Computed values

MoSi2O7 (space group Cc) by r²SCAN+U -> average volume per atom 14.7 Å³/atom
ordered Ta0.5Nb0.5Re (space group Fm-3m) by PBEsol -> E_f -0.34 eV atom⁻¹
Cs24PdTh12Se35 (space group Cm) by HSEsol -> E_f -1.69 eV atom⁻¹
Hf4OsIrPd2Sn2AsTe (space group R3m) by r2SCAN -> calculated band gap Eg 0.22 eV
Y2Ni2Sn (011) surface (space group Immm), treated as non-magnetic by r2SCAN -> surface energy γ 1.35 J m-2
BeAl2SiO6 (space group Cmcm) by r2SCAN -> bulk modulus 218 GPa
Th2CuAl (space group Amm2), (013) surface by r2SCAN -> surface energy γ 1.24 J m-2
Lu2CrO6 (space group P21/m) by r²SCAN+U -> E_f -2.98 eV atom⁻¹
MgGa2GeN4 (space group Pmn21) by r2SCAN -> total magnetic moment per atom 0.00 μ_B/atom
TbCoP (space group P63/mmc), (10-12) surface, no spin by r2SCAN -> surface energy γ 1.43 J m-2
Mn2FeGaAl2 (space group Amm2) by r2SCAN -> average volume per atom 13.6 Å³/atom
Fe2Pd3 (space group R-3m) by r2SCAN -> E_f -0.08 eV atom⁻¹
Ba2LaCu2TaO9 (space group P4/mmm), neutral V_O by r2SCAN -> vacancy-induced Δμ_tot 0.00 μB
KCoO (space group I4/mmm) by r2SCAN -> E_f -1.02 eV atom⁻¹
La2YB3O9 (space group C2/c) by r2SCAN -> average volume per atom 12.0 Å³/atom
Cd16Zn16OTe31 (space group Cmm2) by r2SCAN -> total magnetic moment per atom 0.00 μ_B/atom
P2O3 (space group P21) by the study of doping limits (r²SCAN+rVV10, against HSE06's band edges) -> p-type Fermi-level pinning energy above the valence-band maximum -1.05 eV
NiW4S8 (space group P21/m) by r2SCAN -> formation energy E_f of the most favorable swap defect between two different elements 5.20 eV
Th2TiO6 (space group C2/c) by r2SCAN -> average volume per atom 14.1 Å³/atom
K3ZnH5 (space group I4/mcm) by an optimally tuned hybrid (PBE-based, with a spin-orbit correction) -> calculated direct–fundamental bandgap difference (optimally tuned hybrid functional) 0.04 eV
Zr3C2Bi2 (space group R-3m) by r2SCAN -> average volume per atom 20.3 Å³/atom
Lu3HfV4O12 (space group P21/m), species: O2 by r2SCAN -> ΔE for O2 release 8.57 eV per molecule, mass of O2 liberated in step 1 per unit mass of starting material 1.5 %
AgGaOS (space group P21/c) by r2SCAN -> total magnetic moment per atom 0.00 μ_B/atom
CsMn2Se3 (space group Cmcm) by r²SCAN+rVV10 -> E_f -1.00 eV atom⁻¹